First-principles data

C$_{18}$H$_{10}$Cl$_{2}$P$_{2}$O$_{4}$ (P2$_{1}$/c, #14); HSE06+D3(BJ); N(E) within ~0.4 eV of E$_{F}$: 0.065 states/eV per atom
VP$_{2}$O$_{6}$F$_{2}$ (P-3, #147); rev-vdW-DF2; N(E) within ~0.4 eV of E$_{F}$: 0.299 states/eV per atom; spin polarisation near the Fermi level: 99.19 %; highest spin magnetic moment among all atomic sites: 1.006 μB